formula, theory, remark, calculated gate dielectric bandgap [eV]
amorphous Sc0.7Er0.3O1.5 on GaN, dielectric-dependent PBE0, a learned potential made the glass; 4f levels left out, 5.860
4H-SiC channel with an Al0.7Hf0.3ON0.43 dielectric, dielectric-dependent PBE0, a learned potential made the glass, 5.062
Ga2AsP channel with a Hf0.9Al0.1O1.19N0.51 dielectric, dielectric-dependent PBE0, a learned potential made the glass; this method failed its lab check, 4.380
4H-SiC channel with a Be0.6La0.4O1.2 dielectric, dielectric-dependent PBE0, a learned potential made the glass, 6.147
1L-MoSe2 channel with a NbO1.82N0.45 dielectric, dielectric-dependent PBE0, a learned potential made the glass; this method failed its lab check, 3.743
GaN channel with a Ta0.9La0.1O2.4 dielectric, dielectric-dependent PBE0, a learned potential made the glass, 5.573
GaN channel with a Mg0.8Ta0.2O1.3 dielectric, dielectric-dependent PBE0, a learned potential made the glass, 6.140
amorphous Ga0.9Ta0.1O1.6 on monolayer MoSe2, dielectric-dependent PBE0, a learned potential made the glass; this method failed its lab check, 4.999
amorphous Al2Ti2O7 on SiGe, dielectric-dependent PBE0, a learned potential made the glass; this method failed its lab check, 5.570
GaN channel with a La0.6Mg0.4O1.3 dielectric, dielectric-dependent PBE0, a learned potential made the glass, 5.318
GaN channel with a NbTaO5 dielectric, dielectric-dependent PBE0, a learned potential made the glass, 5.089
amorphous Ti0.8Hf0.2O1.22N0.52 on Si, dielectric-dependent PBE0, a learned potential made the glass; this method failed its lab check, 3.382
GaSb channel with a Hf0.8Al0.2O1.9 dielectric, dielectric-dependent PBE0, a learned potential made the glass; this method failed its lab check, 6.390
InAs channel with a La0.8Y0.2O1.09N0.27 dielectric, dielectric-dependent PBE0, a learned potential made the glass; this method failed its lab check, 3.286
amorphous B0.8Dy0.2O1.5 on 4H-SiC, dielectric-dependent PBE0, a learned potential made the glass; 4f levels left out, 8.516
4H-SiC channel with a Ta0.8Tb0.2O2.3 dielectric, dielectric-dependent PBE0, a learned potential made the glass; 4f levels left out, 5.810
Si channel with a Ta0.7Al0.3O2.2 dielectric, dielectric-dependent PBE0, a learned potential made the glass; this method failed its lab check, 6.087
4H-SiC channel with a La0.7Sr0.3O1.35 dielectric, dielectric-dependent PBE0, a learned potential made the glass, 4.761
InP channel with an AlO1.29N0.14 dielectric, dielectric-dependent PBE0, a learned potential made the glass; this method failed its lab check, 6.479
amorphous Sr0.7Ti0.3O1.3 on Si, dielectric-dependent PBE0, a learned potential made the glass; this method failed its lab check, 5.453
amorphous ZrO2 on 4H-SiC, dielectric-dependent PBE0, a learned potential made the glass, 5.448
4H-SiC channel with a Be0.9Ti0.1O1.1 dielectric, dielectric-dependent PBE0, a learned potential made the glass, 6.680
4H-SiC channel with a Nb2O5 dielectric, dielectric-dependent PBE0, a learned potential made the glass, 5.268
Si3Ge channel with a Zr0.6La0.4O1.8 dielectric, dielectric-dependent PBE0, a learned potential made the glass; this method failed its lab check, 5.531
Si channel with a LaO1.09N0.27 dielectric, dielectric-dependent PBE0, a learned potential made the glass; this method failed its lab check, 3.208
GaN channel with a Hf0.6La0.4O1.8 dielectric, dielectric-dependent PBE0, a learned potential made the glass, 5.833
amorphous Si3N4 on GaSb, dielectric-dependent PBE0, a learned potential made the glass; this method failed its lab check, 4.655
4H-SiC channel with a Sr0.5Ta0.5O1.07N0.46 dielectric, dielectric-dependent PBE0, a learned potential made the glass, 4.682
4H-SiC channel with a Ge0.6Hf0.4O1.22N0.52 dielectric, dielectric-dependent PBE0, a learned potential made the glass, 4.737
GaN channel with a P0.7Si0.3O2.35 dielectric, dielectric-dependent PBE0, a learned potential made the glass, 9.712
1L-WSe2 channel with a HfO1.71N0.19 dielectric, dielectric-dependent PBE0, a learned potential made the glass; this method failed its lab check, 5.295
GaN channel with an Y0.9B0.1O1.5 dielectric, dielectric-dependent PBE0, a learned potential made the glass, 5.947